DFT results

* beta-silicon nitride, antisite Si on the N sublattice, 0 charge state, spin-1/2, at the N site with 3 Si neighbors at an average distance of 1.73 Å, near-C_3h symmetry: HSE06 (remark: this charge is never the stable one) total spin-up minus spin-down population of the N atoms 0.33 electrons, total spin-up minus spin-down population of the Si atoms 0.67 electrons
* sinoite (disilicon dinitride oxide), Ti at the Si position, q = -2, S = 1, approximate C1 symmetry: PBEsol on HSE06 geometries (remark: this charge is never the stable one; the ground state is unsure) total spin-up minus spin-down population of the N atoms 0.27 electrons, total spin-up minus spin-down population of the O atoms 0.09 electrons, total spin-up minus spin-down population of the Si atoms 0.19 electrons, total spin-up minus spin-down population of the Ti atoms 1.45 electrons